Simulation summary

HSE06+D3(BJ) predicts that a S_Se center (site 2 of 2) in 4H(b)-TaSe₂ (substituted fraction x = 1/32) (remark: doubtful: the cells may differ in a second way, such as a distortion that only some of them made, so their differences needn't come from the stated change) has a substitution energy E_sub of -0.80 eV.
r2SCAN predicts that orthorhombic TiLu₂O₅(001) surface in No. 63 (10.3 Å thick film) has a surface energy of 1.53 J/m^2.